DFT results

Ti2SeS in P-3m1, trigonal, (4+4) SL by r2SCAN meta-GGA -> crystallographic density D_x 5.375 g cm⁻³, mean nearest-neighbor separation 2.527 angstrom, a-axis lattice constant 3.350 angstrom, cell length c 26.30 angstrom, avg. distance from Se to its 6 NNs 2.586 angstrom, avg. distance from S to its 6 NNs 2.491 angstrom
CuHg2BSe2S2 in C2, 1 + 1 superlattice by r2SCAN meta-GGA -> crystallographic density D_x 6.919 g cm⁻³, mean nearest-neighbor separation 2.178 angstrom, a-axis lattice constant 8.010 angstrom, b-axis lattice constant 10.43 angstrom, cell length c 5.658 angstrom, lattice parameter β (conventional cell) 134.9 °
Hg2ZnCdS4 in Pm, 2 + 2 superlattice by HSE06 hybrid DFT -> crystallographic density D_x 6.046 g cm⁻³, mean nearest-neighbor separation 2.466 angstrom, a-axis lattice constant 7.100 angstrom, b-axis lattice constant 4.081 angstrom, cell length c 13.60 angstrom, lattice parameter β (conventional cell) 99.64 °
Ca2AuO3 in C2/m, monoclinic by r2SCAN meta-GGA -> crystallographic density D_x 6.491 g cm⁻³, mean nearest-neighbor separation 2.173 angstrom, a-axis lattice constant 10.31 angstrom, b-axis lattice constant 4.693 angstrom, cell length c 3.484 angstrom, lattice parameter β (conventional cell) 99.20 °
Cs3RbK2As2 in P3m1 by HSE06 hybrid DFT -> crystallographic density D_x 3.351 g cm⁻³, mean nearest-neighbor separation 3.610 angstrom, a-axis lattice constant 5.961 angstrom, cell length c 11.47 angstrom, avg. distance from As to its 11 NNs 3.780 angstrom
ZrSnPt2S2Se6 in Pm, monoclinic, (1+1) SL by r2SCAN+D3(BJ) -> crystallographic density D_x 6.860 g cm⁻³, mean nearest-neighbor separation 2.500 angstrom, a-axis lattice constant 6.292 angstrom, b-axis lattice constant 3.723 angstrom, cell length c 11.95 angstrom, lattice parameter β (conventional cell) 100.2 °
MoMnCoGa in F-43m, cubic by DFT (PBEsol) -> crystallographic density D_x 9.457 g cm⁻³, mean nearest-neighbor separation 2.517 angstrom, a-axis lattice constant 5.812 angstrom, avg. distance from Co to its 8 NNs 2.517 angstrom
SrCaAg2P2 in P-3m1, trigonal by r2SCAN meta-GGA -> crystallographic density D_x 5.084 g cm⁻³, mean nearest-neighbor separation 2.748 angstrom, a-axis lattice constant 4.364 angstrom, cell length c 8.026 angstrom, avg. distance from P to its 3 NNs 2.520 angstrom
HfTi2N in Cmc21, orthorhombic by r2SCAN meta-GGA -> crystallographic density D_x 8.053 g cm⁻³, mean nearest-neighbor separation 2.125 angstrom, a-axis lattice constant 3.125 angstrom, b-axis lattice constant 15.38 angstrom, cell length c 4.945 angstrom, ⟨d_NN⟩ for Ti 2.094 angstrom
ZrRu2Ge2 in I4/mmm, tetragonal by r2SCAN meta-GGA -> crystallographic density D_x 8.775 g cm⁻³, mean nearest-neighbor separation 2.552 angstrom, a-axis lattice constant 4.161 angstrom, cell length c 9.589 angstrom, avg. distance from Ge to its 5 NNs 2.400 angstrom
Nb2Mo2C3 in R3m, rhombohedral, (4+4) SL by r2SCAN meta-GGA -> crystallographic density D_x 8.222 g cm⁻³, mean nearest-neighbor separation 2.157 angstrom, a-axis lattice constant 3.124 angstrom, cell length c 59.32 angstrom, avg. distance from Mo to its 3 NNs 2.132 angstrom, avg. distance from Nb to its 3 NNs 2.188 angstrom
PdRu in P-6m2, hexagonal, (3+3) SL by r2SCAN meta-GGA -> crystallographic density D_x 12.13 g cm⁻³, mean nearest-neighbor separation 2.660 angstrom, a-axis lattice constant 2.726 angstrom, cell length c 13.25 angstrom, avg. distance from Ru to its 12 NNs 2.683 angstrom, avg. distance from Pd to its 12 NNs 2.755 angstrom
Zr2InN in R-3m, rhombohedral by r2SCAN meta-GGA -> crystallographic density D_x 7.388 g cm⁻³, mean nearest-neighbor separation 2.488 angstrom, a-axis lattice constant 3.283 angstrom, avg. distance from Zr to its 3 NNs 2.275 angstrom; vs observed: Zr2InN (hexagonal, P63/mmc): density 7.53 g/cm³ (X-ray density)
KCuC2 in P4/mmm, tetragonal by HSE06 hybrid DFT -> crystallographic density D_x 2.265 g cm⁻³, mean nearest-neighbor separation 1.866 angstrom, a-axis lattice constant 4.327 angstrom, cell length c 4.959 angstrom, avg. distance from K to its 8 NNs 3.122 angstrom
3R-niobium diselenide in R3m, rhombohedral by r2SCAN+D3(BJ) -> crystallographic density D_x 6.319 g cm⁻³, mean nearest-neighbor separation 2.596 angstrom, a-axis lattice constant 3.457 angstrom, cell length c 19.11 angstrom, avg. distance from Nb to its 6 NNs 2.597 angstrom; vs observed: a = 3.45 Å (3R); NbSe2 (2H, P63/mmc): density 6.3 g/cm³
Sr4CuAuBi2 in P4/mmm, tetragonal, (1+1) SL by HSE06 hybrid DFT -> crystallographic density D_x 6.711 g cm⁻³, mean nearest-neighbor separation 3.456 angstrom, a-axis lattice constant 5.642 angstrom, cell length c 7.998 angstrom, avg. distance from Au to its 8 NNs 3.455 angstrom, avg. distance from Cu to its 8 NNs 3.461 angstrom
Hf3Ti3Al2 in P21/m, monoclinic, (2+2) SL by r2SCAN meta-GGA -> crystallographic density D_x 8.208 g cm⁻³, mean nearest-neighbor separation 2.851 angstrom, a-axis lattice constant 5.306 angstrom, b-axis lattice constant 5.821 angstrom, cell length c 9.604 angstrom, lattice parameter β (conventional cell) 90.03 °
Cu2C2N2SeS in P3m1, 2 + 2 superlattice by HSE06 hybrid DFT -> crystallographic density D_x 3.135 g cm⁻³, mean nearest-neighbor separation 1.496 angstrom, a-axis lattice constant 4.002 angstrom, cell length c 22.16 angstrom, ⟨d_NN⟩ for S 1.657 angstrom, ⟨d_NN⟩ for Se 1.819 angstrom
Ta3Ti3Ge2 in R32, rhombohedral, (1+1) SL by r2SCAN meta-GGA -> crystallographic density D_x 10.47 g cm⁻³, mean nearest-neighbor separation 2.616 angstrom, a-axis lattice constant 7.203 angstrom, cell length c 8.810 angstrom, avg. distance from Ti to its 14 NNs 2.962 angstrom, avg. distance from Ta to its 14 NNs 2.955 angstrom
Mo3WTe2S2Se4 in Pm, monoclinic, (4+4) SL by HSE06+D3 -> crystallographic density D_x 7.369 g cm⁻³, mean nearest-neighbor separation 2.498 angstrom, a-axis lattice constant 5.668 angstrom, b-axis lattice constant 3.282 angstrom, cell length c 26.82 angstrom, lattice parameter β (conventional cell) 91.58 °
dysprosium trihydride (DyH3) in P63/mmc, hexagonal by DFT (PBEsol) -> crystallographic density D_x 7.499 g cm⁻³, mean nearest-neighbor separation 2.047 angstrom, a-axis lattice constant 3.614 angstrom, cell length c 6.482 angstrom, avg. distance from Dy to its 11 NNs 2.239 angstrom; vs observed: a = 3.671, c = 6.615 Å (hexagonal, 298 K); DyH3 (hexagonal, P-3c1): density 7.1 g/cm³ (298 K)
molybdenum disulfide (MoS2) in R-3m, rhombohedral by r2SCAN+D3(BJ) -> crystallographic density D_x 5.000 g cm⁻³, mean nearest-neighbor separation 2.416 angstrom, a-axis lattice constant 3.186 angstrom, cell length c 18.14 angstrom, avg. distance from Mo to its 6 NNs 2.416 angstrom; vs observed: MoS2 (hexagonal, P63/mmc): density 5060 kg/m³ (298 K)
ZrTiGe4 in P2/c, monoclinic, (2+2) SL by r2SCAN meta-GGA -> crystallographic density D_x 7.005 g cm⁻³, mean nearest-neighbor separation 2.649 angstrom, a-axis lattice constant 6.286 angstrom, b-axis lattice constant 5.153 angstrom, cell length c 6.289 angstrom, lattice parameter β (conventional cell) 91.01 °
MoAs in P-6m2 by r2SCAN meta-GGA -> crystallographic density D_x 8.772 g cm⁻³, mean nearest-neighbor separation 2.551 angstrom, a-axis lattice constant 3.351 angstrom, cell length c 3.327 angstrom, avg. distance from As to its 6 NNs 2.551 angstrom
Ca2Cu2BiSb in P-4m2, tetragonal, (2+2) SL by r2SCAN meta-GGA -> crystallographic density D_x 6.302 g cm⁻³, mean nearest-neighbor separation 2.831 angstrom, a-axis lattice constant 4.645 angstrom, cell length c 13.14 angstrom, avg. distance from Bi to its 4 NNs 2.869 angstrom, avg. distance from Sb to its 4 NNs 2.820 angstrom
PbZr3 in I4/mmm, tetragonal by r2SCAN meta-GGA -> crystallographic density D_x 8.621 g cm⁻³, mean nearest-neighbor separation 3.099 angstrom, a-axis lattice constant 4.382 angstrom, cell length c 9.647 angstrom, avg. distance from Pb to its 12 NNs 3.205 angstrom
Rh2AlGa in R-3m, rhombohedral, (2+2) SL by r2SCAN meta-GGA -> crystallographic density D_x 9.394 g cm⁻³, mean nearest-neighbor separation 2.571 angstrom, a-axis lattice constant 4.227 angstrom, cell length c 20.73 angstrom, avg. distance from Al to its 8 NNs 2.587 angstrom, avg. distance from Ga to its 8 NNs 2.592 angstrom
LaYCo2Bi4 in P4mm, tetragonal, (1+1) SL by DFT (PBEsol) -> crystallographic density D_x 10.19 g cm⁻³, mean nearest-neighbor separation 2.889 angstrom, a-axis lattice constant 4.487 angstrom, cell length c 9.565 angstrom, avg. distance from La to its 13 NNs 3.349 angstrom, avg. distance from Y to its 13 NNs 3.249 angstrom
Ag8InSbBi2 in P-4m2, 2 + 2 superlattice by r2SCAN meta-GGA -> crystallographic density D_x 9.924 g cm⁻³, mean nearest-neighbor separation 2.938 angstrom, a-axis lattice constant 5.635 angstrom, cell length c 15.99 angstrom, avg. distance from Sb to its 16 NNs 3.375 angstrom, avg. distance from In to its 16 NNs 3.324 angstrom
Al2SeS in Cmmm, orthorhombic, (3+3) SL by HSE06 hybrid DFT -> crystallographic density D_x 3.683 g cm⁻³, mean nearest-neighbor separation 2.398 angstrom, a-axis lattice constant 5.303 angstrom, b-axis lattice constant 10.63 angstrom, cell length c 15.84 angstrom, avg. distance from S to its 5 NNs 2.566 angstrom
Pb2CdSnSe2S2 in Pm, monoclinic, (3+3) SL by r2SCAN meta-GGA -> crystallographic density D_x 6.959 g cm⁻³, mean nearest-neighbor separation 2.867 angstrom, a-axis lattice constant 7.288 angstrom, b-axis lattice constant 4.184 angstrom, cell length c 20.37 angstrom, lattice parameter β (conventional cell) 90.23 °
AgInSeS in Pm, monoclinic, (1+1) SL by r2SCAN meta-GGA -> crystallographic density D_x 5.234 g cm⁻³, mean nearest-neighbor separation 2.503 angstrom, a-axis lattice constant 7.247 angstrom, b-axis lattice constant 4.238 angstrom, cell length c 7.326 angstrom, lattice parameter β (conventional cell) 109.8 °